First-principles data

| Compound | Symmetry | Method | Remark | Result |
|---|---|---|---|---|
| Fe3OF5 | Pmn2_1 | r²SCAN+U | - | average volume per atom 12 Å³ per atom |
| ZnNi2Fe | Cmmm | r²SCAN | - | distance between the nearest iron and nickel atoms 2.49 Å; distance between the nearest nickel and zinc atoms 2.49 Å |
| CrBa2RbBr8 | P2/m | r²SCAN+U+rVV10 shifted to the HSE06 gap | - | long-wavelength limit of the optical refractive index n∞ 1.85; ε_inf 3.43; n at 589 nm 1.91; Δn (long-wavelength limit) 0.031; optical birefringence at 589 nm 0.035; Abbe coefficient 16 |
| HfTiAu4 | P4/mmm | r²SCAN | - | elastic constant C11 178 GPa; elastic constant C12 164 GPa; elastic constant C13 122 GPa; elastic constant C33 298 GPa; elastic constant C44 72.2 GPa; elastic constant C66 108 GPa |
| AcNaP2S6 | P-1 | r²SCAN | - | hole mass mh at 20 degrees from [11−1] 1.4 mₑ; hole mass mh at 9 degrees from [101] 3.1 mₑ; hole mass mh at 22 degrees from [1−10] 7.5 mₑ |
| BaSr3Zn | Pm-3m | r²SCAN | - | volume-normalised absorption cross-section of a small spherical particle in water over 400–700 nm 56 μm²/μm³; volume-normalised absorption cross-section of a small spherical particle in water over 700–1350 nm 9.2 μm²/μm³ |
| Gd2GeO5 | Pnma | r²SCAN | - | electron effective mass 0.53 mₑ |
| SrB2O4 | P21/c | r²SCAN shifted to the HSE06 gap | - | energy at which direct absorption first reaches 1 per micrometre 8.35 eV; calculated absorption edge offset above Eg 0.26 eV; energy at which direct absorption first reaches 10 per micrometre 8.77 eV; direct contribution to the absorption coefficient at 589 nm 0.00 per μm; η_max of an ideal 0.5 μm thick solar cell (direct transitions only) 0.0 % |
| Sn2PtRhMg4 | P-6m2 | r²SCAN | - | real part of the dielectric function at 633 nm 1.1; absorptive part ε2 of the complex permittivity for 633 nm light 19 |
| Ga2RuSc2 | C2/m | r²SCAN | - | imaginary part of the interband dielectric function at 0.5 eV 51; imaginary part of the interband dielectric function at 0.75 eV 43; imaginary part of the interband dielectric function at 1 eV 33; imaginary part of the interband dielectric function at 1.25 eV 29; imaginary part of the interband dielectric function at 1.5 eV 26; imaginary part of the interband dielectric function at 2 eV 19 |
| W3Se2S4 | P3m1 | r²SCAN shifted to the HSE06 gap with spin–orbit coupling | - | calculated absorption edge offset above Eg 0.71 eV; energy at which direct absorption first reaches 10 per micrometre 2.35 eV; direct contribution to the absorption coefficient at 589 nm 4.5 per μm; η_max of an ideal 0.5 μm thick solar cell (direct transitions only) 14.9 % |
| AlAuCu4 | C2/m | r²SCAN | - | imaginary part of the interband dielectric function at 0.5 eV 70; imaginary part of the interband dielectric function at 0.75 eV 39; imaginary part of the interband dielectric function at 1 eV 15; imaginary part of the interband dielectric function at 1.25 eV 9.1; imaginary part of the interband dielectric function at 1.5 eV 5.4; imaginary part of the interband dielectric function at 2 eV 3.7 |
| Co12Ca2As7 | P-6 | r²SCAN | - | electronic density of states at the Fermi level N(EF) 0.26 per eV per atom |
| GaCoNd3S7 | P6_3 | r²SCAN | - | electron occupation of the 3p subshell per sulfur atom 4.7; centre of gravity of the occupied S 3p states with respect to the top of the valence band -2.41 eV |
| HoTbCl3 | C2/m | r²SCAN+rVV10 | - | electron density-of-states effective mass 3.0 mₑ; effective conduction band density of states (300 K) 1.3e+20 cm⁻³; CB1–CB2 separation 0.10 eV; effective mass of holes 2.5 mₑ; valence-band density-of-states effective mass 5.8 mₑ; hole effective density of states (Nv) at 300 K 3.5e+20 cm⁻³ |
| BeSiAsP | Cc | r²SCAN | - | rate of change of the band gap with pressure -23.4 meV/GPa; calculated dE_g/d ln V 2.15 eV; calculated dE_g^dir/d ln V 2.15 eV; bulk modulus under hydrostatic loading 91.7 GPa |
| orthorhombic copper germanate | - | r²SCAN+U | - | avg. spin mag. moment per Cu (own + induced) 1 μB |
| MgZr3NiIr2Al2 | Amm2 | r²SCAN | - | unscreened Drude plasma energy 3.48 eV; minimum unscreened ħω_p over polarizations 2.10 eV; lowest plasmon energy ħω_pl 16.51 eV; fraction of incident sunlight absorbed by an opaque specimen 41 %; T_vis of a 10 nm film 20 %; width of the photon-energy range with hyperbolic dispersion 0.00 eV |
| Pm3CeCs3S8 | R-3m | HSE | 4f levels left out | calculated smallest direct gap 2.49 eV |
| Zr6Ba2PCl17 | I4/m | r²SCAN+rVV10 | - | mean atoms-in-molecules (AIM) charge on Ba 1.65 e; mean atoms-in-molecules (AIM) charge on Zr 1.93 e; mean atoms-in-molecules (AIM) charge on P -2.43 e; mean atoms-in-molecules (AIM) charge on Cl -0.73 e |
| GaRhRuV | F-43m | r²SCAN | - | real part of the dielectric function at 633 nm 15; absorptive part ε2 of the complex permittivity for 633 nm light 33 |
| Ta2Bi2PbO9 | Cmcm | r²SCAN | - | conduction-band effective mass along b 0.34 mₑ; electron effective mass along the c axis 0.36 mₑ; a-axis electron effective mass 22 mₑ |
| AuRb5As2 | P6_3/mmc | r²SCAN+rVV10 | elastically unstable | elastic constant C11 31.2 GPa; elastic constant C12 15.3 GPa; elastic constant C13 6.4 GPa; elastic constant C33 45.0 GPa; elastic constant C44 -1.0 GPa |
| ZnPt4Ba2Sb3 | P-4m2 | r²SCAN | - | Zn quadrupolar coupling magnitude 11.6 MHz; frequency of the uppermost Zn NQR line 3.47 MHz |
| Ba3Ga2(HPO3)6 | R-3 | HSE | - | calculated electronic band gap 7.0 eV |
| RuTaAs | P-6m2 | r²SCAN | - | unscreened plasma frequency 3.55 eV; root mean square (RMS) electron velocity on the Fermi surface 6.18 ×10⁵ m/s; ρλ 25.7 ×10⁻¹⁶ Ω m²; minimum plasma frequency 3.54 eV; largest principal plasma frequency 3.56 eV; ρλ along the most favorable axis 25.2 ×10⁻¹⁶ Ω m² |
| PaTl2Rb3Se6 | C2/m | r²SCAN+rVV10 | - | electronic density of states at the Fermi level N(EF) 0.26 per eV per atom |
| Au4Pd4Ti | I4/mmm | r²SCAN | - | volume-normalised absorption cross-section of a small spherical particle in water over 400–700 nm 12 μm²/μm³; volume-normalised absorption cross-section of a small spherical particle in water over 700–1350 nm 3.1 μm²/μm³ |
| Cu2TeI4 | I4/m | r²SCAN+rVV10 | - | mean atoms-in-molecules (AIM) charge on Cu 0.40 e; mean atoms-in-molecules (AIM) charge on Te 0.36 e; mean atoms-in-molecules (AIM) charge on I -0.29 e |
| NaScW2O8 | P2/c | r²SCAN | - | electron density-of-states effective mass 4.6 mₑ; effective conduction band density of states (300 K) 2.5e+20 cm⁻³; CB1–CB2 separation 0.15 eV; effective mass of holes 4.5 mₑ; valence-band density-of-states effective mass 7.6 mₑ; hole effective density of states (Nv) at 300 K 5.2e+20 cm⁻³ |
| HfCaNa2H8 | I-4 | r²SCAN | - | ⟨V_Bader⟩(Na) 9.9 Å³; ⟨V_Bader⟩(Ca) 13.8 Å³; ⟨V_Bader⟩(Hf) 12.6 Å³; ⟨V_Bader⟩(H) 11.9 Å³ |
| Al12AgMg16 | Cm | r²SCAN | metallic, and in good metals electrons carry most of the heat | bulk modulus divided by modulus of rigidity 2.01; longitudinal speed of sound 6.15 km/s; transverse speed of sound 3.36 km/s; average sound velocity 3.75 km/s; Debye temperature 415 K; minimum lattice thermal conductivity κ_min 0.99 W/(m K) |